Calculated properties

crystal; space group; theory; remark; result
tetragonal ScAuIn₂; P4/mmm, no. 123; DFT (r2SCAN); -; product of resistivity and electron mean free path along the least favourable axis 13.0 ×10⁻¹⁶ Ω m²
WAlB MAB phase; -; DFT (r2SCAN); -; calculated VBM–CBM gap 0.00 eV
tetragonal Tl₂ZrCl₅F; I4mm, no. 107; r2SCAN+rVV10 shifted to the HSE06 gap; -; "photon energy hν at the 1 per micron onset of direct absorption 4.82 eV; calculated onset energy in excess of the band gap Eg 0.50 eV; photon energy hν at the 10 per micron onset of direct absorption 5.08 eV; 589 nm absorption coefficient due to k-conserving transitions 0.00 per μm; ideal solar conversion efficiency of a 0.5 micron thick PV cell without phonon-assisted absorption 0.0 %"
triclinic C₂₈H₂₀N₆; P-1, no. 2; r2SCAN+rVV10; -; "effective mass of holes in a direction inclined at 8° to [01−1] 2.4 m_0; hole band mass in a direction inclined at 9° to [100] 3.5 m_0; effective mass of holes in a direction inclined at 20° to [1−1−1] 47 m_0"
IrZnGe; P4/nmm; DFT (r2SCAN); -; Fermi-level DOS including spin-orbit effects 0.29 per eV per atom
MnFe3O5; Cmcm; r2SCAN+U; -; "electron effective mass along the c axis 5.7 m_0; electron effective mass along [100] 12 m_0; electron effective mass along the b axis 24 m_0"
Ag2ZrSe2S; C2/m; DFT (r2SCAN); -; sulfur 3p band centre (filled states only, valence band top at zero) -3.31 eV
LaPd2Cu; Pnma; DFT (r2SCAN); -; average interband dielectric loss factor ε″ over the 800–2500 nm band 31
orthorhombic La₂Au₃Ga₂; Cmcm, no. 63; DFT (r2SCAN); -; "400–700 nm absorption cross section per volume of a sphere in water in the small-particle limit 19 μm²/μm³; 700–1350 nm absorption cross section per volume of a sphere in water in the small-particle limit 5.8 μm²/μm³"
monoclinic Nb₂VTe₄; C2/m, no. 12; DFT (r2SCAN); -; bulk modulus K 66 GPa
orthorhombic WNi₃Pd₂; Cmmm, no. 65; DFT (r2SCAN); -; "Drude plasma frequency 3.10 eV; √⟨v_F²⟩ 2.95 ×10⁵ m/s; product of electrical resistivity ρ and carrier mean free path λ 18.2 ×10⁻¹⁶ Ω m²; minimum unscreened plasma frequency 2.77 eV; largest principal plasma frequency 3.27 eV; product of resistivity and electron mean free path along the most favourable axis 16.0 ×10⁻¹⁶ Ω m²"
MgTiRuRh; F-43m; DFT (r2SCAN); -; "ε1 at 633 nm 5.9; optical dielectric constant (imaginary part, 633 nm) 17"
tetragonal BaCuSn₃; I4mm, no. 107; DFT (r2SCAN); -; "number of electrons in occupied 5p states per Ba atom 6.0; EF-referenced center of mass of the occupied Ba 5p partial DOS -14.24 eV; number of electrons in occupied 3d states per Cu atom 9.7; EF-referenced center of mass of the occupied Cu 3d partial DOS -3.47 eV; number of electrons in occupied 5s states per Sn atom 1.6; EF-referenced center of mass of the occupied Sn 5s partial DOS -7.31 eV"
LiSrAlF6; P-31c; DFT (r2SCAN); -; "average QTAIM atomic volume of Li 2.9 Å3; average QTAIM atomic volume of Sr 17.4 Å3; average QTAIM atomic volume of Al 3.0 Å3; average QTAIM atomic volume of F 15.1 Å3"
K2NaCrF6; Fm-3m; r2SCAN + SOC; -; spin contribution to the magnetization 0.25 T
hexagonal Zr₃NiIrPdAl₃; P-6, no. 174; DFT (r2SCAN); -; "bare intraband plasma frequency ħω_p 2.98 eV; smallest eigenvalue of the unscreened plasma frequency tensor 1.03 eV; lowest-energy plasmon 16.61 eV; solar absorptance of an opaque sample 43 %; T_vis of a 10 nm film 17 %; width of the energy range where the principal components of Re ε differ in sign 0.41 eV"
orthorhombic DyAsSe; Pnma, no. 62; DFT (r2SCAN); 4f levels left out; calculated VBM–CBM gap 0.00 eV
rhombohedral Sc₈As₃PS₄; R-3m, no. 166; DFT (r2SCAN); -; "NN Sc–P separation 2.62 angstrom; NN Sc–S separation 2.66 angstrom; NN Sc–As separation 2.67 angstrom"
tetragonal MgV₂Ga₄; I4/mmm, no. 139; DFT (r2SCAN); metallic, and in good metals electrons carry most of the heat; "carrier thermal conductivity at room temperature according to the Wiedemann–Franz law 27 W m⁻¹ K⁻¹; K/G 1.63; speed of sound (longitudinal) 5.48 km/s; transverse sound velocity 3.18 km/s; average speed of sound 3.53 km/s; Debye temperature θD 419 K; κ_min 1.0 W m⁻¹ K⁻¹"
hexagonal YRh₂Ir₃; P6/mmm, no. 191; DFT (r2SCAN); -; "Drude plasma frequency 5.49 eV; √⟨v_F²⟩ 4.32 ×10⁵ m/s; product of electrical resistivity ρ and carrier mean free path λ 7.67 ×10⁻¹⁶ Ω m²; minimum unscreened plasma frequency 5.24 eV; largest principal plasma frequency 5.97 eV; product of resistivity and electron mean free path along the most favourable axis 6.03 ×10⁻¹⁶ Ω m²"
C13H16N2O3; P-1; r2SCAN+rVV10; -; "shear elastic modulus 5.4 GPa; Young's modulus 14.5 GPa; Poisson's ratio σ 0.35; D_calc 1.44 g/cc; bulk modulus B 14.7 GPa; elastic anisotropy index Aᵁ 5.3"
orthorhombic Ba₂MnHfSe₅; Cmc2₁, no. 36; r2SCAN+rVV10; -; me* 0.50 m_0
Sc2P; P4/nmm; DFT (r2SCAN); -; "saturation magnetic polarisation Js 0.060 T; spin polarisation P(EF) 13 %"
tetragonal Y₂PdGa₇; P4mm, no. 99; DFT (r2SCAN); -; "average QTAIM atomic volume of Y 17.0 Å3; average QTAIM atomic volume of Pd 22.6 Å3; average QTAIM atomic volume of Ga 18.8 Å3"